GGA-PBEsol run on K6B2Sb2AsP (P1) finished: hole effective mass (harmonic mean over directions) = 0.937 m0, modulus of rigidity (Hill average) = 6.90 GPa, modulus of elasticity (Hill average) = 18.14 GPa, ω_max(Γ) of the simulation cell = 1020 cm^-1, mixing enthalpy with respect to P1 K6B2AsP3 and P1 K6B2Sb3As = -1.795 meV atom⁻¹, Hill-averaged Poisson ratio = 0.316
r2SCAN+D3(BJ) run on Na2TlNbO4 (No. 121) finished: hole effective mass (harmonic mean over directions) = 1.983 m0
LDA run on Ag2SnCdCl6 (No. 146) (remark: doubtful) finished: hole effective mass (harmonic mean over directions) = 1.450 m0
r²SCAN run on Rb2AuBr (No. 123) finished: hole effective mass (harmonic mean over directions) = 0.451 m0
GGA-PBEsol run on In2Al2P3Sb (No. 38) finished: hole effective mass (harmonic mean over directions) = 0.186 m0, modulus of rigidity (Hill average) = 32.94 GPa, modulus of elasticity (Hill average) = 84.85 GPa, Hill-averaged Poisson ratio = 0.288, Vickers hardness H_V from an empirical formula = 4.975 GPa
GGA-PBEsol run on CaZn2PCl3 (Pm) (remark: doubtful) finished: hole effective mass (harmonic mean over directions) = 0.377 m0
r2SCAN+rVV10 run on GeS2O8 (No. 12) finished: hole effective mass (harmonic mean over directions) = 4.603 m0
r2SCAN+D3(BJ) run on ScTaO4 (No. 109) finished: hole effective mass (harmonic mean over directions) = 2.128 m0
HSE12 run on Cs2CaTeS (Ima2) finished: hole effective mass (harmonic mean over directions) = 1.106 m0, ω_max(Γ) of the simulation cell = 288.0 cm^-1
GGA-PBEsol run on PbHg2S3 (Cc) finished: hole effective mass (harmonic mean over directions) = 0.939 m0, modulus of rigidity (Hill average) = 7.71 GPa, modulus of elasticity (Hill average) = 21.31 GPa, Hill-averaged Poisson ratio = 0.382, longitudinal sound velocity v_l (polycrystalline) = 2.355 km s⁻¹, speed of sound (shear waves, polycrystal) = 1.030 km s⁻¹
MVS run on Lu3ScS4F4 (No. 107) (remark: doubtful) finished: hole effective mass (harmonic mean over directions) = 0.527 m0
r²SCAN run on Ba2Nb2O7 (No. 12) finished: hole effective mass (harmonic mean over directions) = 2.732 m0